Computed values

At the GGA-PBEsol level, Ca8Rh in No. 225 shows an enthalpy of formation of -0.12 eV atom⁻¹.
At the r²SCAN level, Ca2MgPd2 in No. 71 shows a cell volume per atom of 22.7 Å^3/atom.
According to MACE-MPA-0 (machine-learned potential), magnesium-site calcium (CaMg) in MgTiZn6 in No. 123 (substituted fraction x = 1/4) has a substitutional energy of 0.16 eV.
At the GGA-PBEsol level, Ti3Co4Zn in No. 12 shows a D(E) averaged from about 0.4 eV below to about 0.4 eV above EF of 0.748 states/eV per atom, a spin polarisation near the Fermi level of 24.44 % and a largest local spin magnetic moment μ_spin of 0.610 μ_B.
According to r2SCAN+D3(BJ)-ATM, a (11-20)-oriented surface of Ta4GaAlC2 in No. 187 (4.6 Å thin film) has a D(E) averaged from about 0.2 eV below to about 0.2 eV above EF of 0.319 states/eV per atom.
According to r²SCAN, a neutral Si vacancy in HfNi9Si2 in P4/mmm (48-atom cell, from the pure elements) has a ΔEf of 3.46 eV.
At the r2SCAN+rVV10 level, Ti2CrIr2CoGa2 in No. 115 shows a D(E) averaged from about 0.4 eV below to about 0.4 eV above EF of 0.492 states/eV per atom, a spin polarisation near the Fermi level of -13.80 % and a largest local spin magnetic moment μ_spin of 2.580 μ_B.
At the GGA-PBEsol level, TaCrB4 in No. 191 shows a D(E) averaged from about 0.4 eV below to about 0.4 eV above EF of 0.451 states/eV per atom, a spin polarisation near the Fermi level of 33.29 % and a largest local spin magnetic moment μ_spin of 1.599 μ_B.
At the GGA-PBEsol level, a (110)-oriented surface of CsSnS3 in No. 2 (14.4 Å thin film) shows a specific surface energy of 0.18 J/m².
At the r2SCAN+rVV10 level, a neutral V vacancy in V6MnIn in Pm-3 (32-atom cell) shows a D(E) averaged from about 0.4 eV below to about 0.4 eV above EF of 1.027 states/eV per atom.
At the MS-B86bl level, indium-site cadmium (CdIn) in PdNi4In in No. 216 (substituted fraction x = 1/4) shows a D(E) averaged from about 0.4 eV below to about 0.4 eV above EF of 1.101 states/eV per atom.
At the r²SCAN level, a neutral missing sulfur atom (VS) (next to 1 Sn and 2 Th) in Rb2ThSnS4 in No. 10 (32-atom cell, chemical potentials of the pure elements) shows a ΔEf of 4.44 eV.